First-principles data

With DFT (r2SCAN), we obtain for Ru3Si2 [P-6m2] a density of states within about 0.2 eV of the Fermi level of 0.933 states/eV per atom.
With DFT (PBEsol), we obtain for La3Mg [Pm-3m] a mean Fermi velocity of 3.730 10⁵ m/s, a shear modulus (Hill average) of 20.39 GPa, a Young's modulus (Hill average) of 50.86 GPa, an elastic constant C11 of 54.05 GPa, an elastic constant C12 of 23.30 GPa and an elastic constant C44 of 24.63 GPa.
Calculations on LiPtAgGa [F-43m] with DFT (PBEsol) yield a volume of 14.8 Å³ per atom.
With rev-vdW-DF2, we obtain for Ge2Sb4Se3Te5 [R3m] (+2.25% biaxial strain in (0001), no Poisson relaxation) an energy relative to the unstrained cell of 8.860 meV/atom and a mean in-plane stress, positive in tension of 2.091 GPa.
With DFT (PBEsol), we obtain for Pd3PtAl3Ge [R3] (+1.6% biaxial strain in the (0001) plane, other dimensions held) a mean distance to the nearest neighbour of 2.578 Å, a shortest distance from Pd to its first shell of neighbours of 2.568 Å and a longest distance from Pd to its first shell of neighbours of 3.065 Å.
Calculations on YSc2In2N5 [R-3m] with DFT (PBEsol) yield an energy of formation of -1.09 eV per atom.
Calculations on Rb2CsScF6 [I4/m] (ε_biax = +2.4% in the (110) plane) with PET-MAD-S 1.6+D3(BJ) (machine-learned potential) yield an energy relative to the unstrained cell of 4.740 meV/atom and a mean in-plane stress, positive in tension of 1.534 GPa.
With MACE-MPA-0 (machine-learned potential), we obtain for VTaCSi [R3m] (remark: without LO-TO splitting) a top optical phonon of 528 cm⁻¹.
With DFT (PBE), we obtain for WC-type chromium monocarbide [P-6m2] (ε_biax = -3% in the (0001) plane) a calculated band gap of 0.00 eV.
With hybrid DFT (HSE06), we obtain for ScInN2 [R-3m] (+3% biaxial strain in the (10-10) plane) a calculated band gap of 2.78 eV.
Calculations on CdMnTi2O6 [R3] (ε_biax = +0.75% in the (0001) plane) with LDA+U yield a net moment of 0.50 μB per atom.
Calculations on a sheet of platinum diselenide (biaxial strain ε_∥ = +1.5%) with DFT (PBE) yield an energy relative to the unstrained cell of 5.025 meV/atom and a mean in-plane stress, positive in tension of 1.263 N/m.
Calculations on Sr2HfZrO6 [I4/m] (-1% biaxial strain in the (110) plane) with DFT (PBE) yield a strain normal to the (110) plane of 0.568 %.
Calculations on YLuO3 [P63/mmc] (uniaxial strain ∥ [0001]: -2.4%) with MACE-MPA-0 (machine-learned potential) yield a volume of 14.6 Å³ per atom.
Calculations on HgGeSe2 [Pmn21] (ε_biax = -1.2% in the (001) plane) with hybrid DFT (HSE06) yield a calculated smallest direct gap of 0.971 eV.
Calculations on W3Pt [Cmmm] (at 4.5 GPa) with DFT (r2SCAN) yield a lattice constant a of 3.312 Å, a lattice constant b of 4.286 Å, a lattice constant c of 8.749 Å, a density of 19.96 g/cm³, a mean distance to the nearest neighbour of 2.709 Å and a mean distance from the Pt site to its 14 nearest neighbours of 2.892 Å.
With DFT (PBE), we obtain for Mg2YB6 [Cmmm] a density of states within about 0.2 eV of the Fermi level of 0.190 states/eV per atom.
Calculations on Ga2Al2GeO8 [C2/m] with DFT (r2SCAN) yield a hole mass (harmonic mean over directions) of 3.682 m_e.
Calculations on Mn3Co3Ge2 [Amm2] with r²SCAN+rVV10 yield a net moment of 1.93 μB per atom.
Calculations on LiPdAl2 [Fm-3m] with DFT (LDA) yield a lowest optical phonon at the zone centre (negative if imaginary) of 202.1 cm⁻¹.
With DFT (PBE), we obtain for Ga4NP3 [R3m] a lattice constant a of 3.746 Å, a lattice constant c of 36.65 Å, a density of 4.314 g/cm³ and a mean distance to the nearest neighbour of 2.228 Å.
With HSE06@PBE, we obtain for PbF2 [Fm-3m] a calculated band gap of 5.63 eV. When it is measured, the band gap is 5.0 eV (cubic).
With DFT (PBEsol), we obtain for PbTi2SnO6 [P4mm] (ε_biax = +1.5% in the (110) plane) (remark: doubtful) a mean electron mass of 0.94 electron masses.
Calculations on MgSnN2 [P3m1] with DFT (PBEsol) yield a lattice constant a of 3.420 Å, a lattice constant c of 5.543 Å, a density of 5.058 g/cm³, a mean distance to the nearest neighbour of 2.046 Å, a shortest distance from Mg to its first shell of neighbours of 2.061 Å and a longest distance from Mg to its first shell of neighbours of 2.142 Å.
With DFT (PBE), we obtain for GeSi5C6 [P3m1] a lowest optical phonon at the zone centre (negative if imaginary) of 116.2 cm⁻¹.
With SevenNet-l3i5 (machine-learned potential), we obtain for CuZnAs [F-43m] (remark: without LO-TO splitting) a top optical phonon of 149 cm⁻¹.
Calculations on delta-TaN [Fm-3m] with DFT (PBEsol) yield an elastic constant C44 of 65.03 GPa, a Poisson's ratio (Hill average) of 0.337, a longitudinal speed of sound in a polycrystal of 5.884 km/s, a transverse speed of sound in a polycrystal of 2.916 km/s and an elastic Debye temperature of 445.3 K.
Calculations on Al3B5P8 [P3m1] with r²SCAN+D3(BJ) yield a density of 2.490 g/cm³, a mean distance to the nearest neighbour of 2.038 Å, a lattice constant a of 3.254 Å, a lattice constant c of 27.83 Å and a mean distance from the P site to its first shell of neighbours of 2.110 Å.
Calculations on zinc-blende GaAs [F-43m] with DFT (LDA) yield a Poisson's ratio (Hill average) of 0.255, a Vickers hardness (empirical estimate) of 6.707 GPa, a longitudinal speed of sound in a polycrystal of 5.012 km/s, a transverse speed of sound in a polycrystal of 2.874 km/s and an elastic Debye temperature of 337.5 K. As measured, it has a Poisson's ratio of 0.25, a Vickers hardness of 7.5 GPa (sphalerite, 50 g load), a longitudinal speed of sound of 5.15 km/s (acoustic velocity for backward Brillouin scattering), a transverse speed of sound of 3.35 km/s (300 K) and a Debye temperature of 345 K.
With DFT (PBE), we obtain for PtBi4 [P4/nbm] (remark: doubtful) a density of states at the Fermi level of 0.463 states/eV per atom.
With MACE-MPA-0+D3(BJ) (machine-learned potential), we obtain for Sc3In2N5 [R-3m] (+1.5% biaxial strain in (0001), no Poisson relaxation) a lowest optical phonon at the zone centre (negative if imaginary) of 72.22 cm⁻¹.
With DFT (PBE), we obtain for FeTi2Te3Se [Cm] a density of states within about 0.2 eV of the Fermi level of 0.834 states/eV per atom, a spin polarisation near the Fermi level of -20.21 % and a largest spin moment on one atom of 2.036 μB.